Simulation summary

(2×1) Si(100) with H on every dimer atom, one each, etch step (*Si)2(*SiH)SiF + HF(g) + NH3(g) → (*Si)2SiF2 + *SiH2 + NH3(g) (HF breaking the Si-Si dimer bond, with NH3 as the proton's relay), 1.18 nm^2 surface supercell
functional: ωB97M-V//r²SCAN+rVV10 with a CCSD(T) cluster correction
remark: r2SCAN+rVV10 missed its lab check on barriers; a higher saddle may lie on the way; the saddle covers only a later part of the step
Ea from the adsorbed state: 0.54 eV
apparent activation barrier relative to the separated reactants: -0.32 eV

wurtzite-type AlN doped with magnesium on 2.08% of the cation sites and oxygen on 2.08% of the anion sites, cell and ions relaxed to zero stress, one Al47MgN47O SQS cell, single ferroelectric domain
functional: DFT-LDA
remark: not checked against measurements
C11: 389 GPa
C12: 143 GPa
C13: 113 GPa
C33: 361 GPa
C44: 114 GPa